Computed values

Q: What does r2SCAN give for S at the Σ5 (310)[001] symmetric tilt grain boundary in fcc Cu (most stable site, one solute atom per 0.81 nm²)?
A: The d_min(S-Cu) at the S solute is 2.25 angstrom, the Bader charge of the S solute is -0.79 e and the Voronoi atomic volume of segregated S is 12.4 Å3.

Q: What does r2SCAN+rVV10 give for S at the Cu(111)/bilayer graphene coincidence interface (most stable site, one solute atom per 0.66 nm², matched at 12:13 surface cells, rotated by 16.1°, graphene strained by -1.5% and -1.5%) (remark: an idealized interface, with no sites tried inside the graphene)?
A: The d_min(S-Cu) at the S solute is 2.51 angstrom, the d_min(S-C) at the S solute is 3.20 angstrom, the Bader charge of the S solute is -0.77 e and the Voronoi atomic volume of segregated S is 14.8 Å3.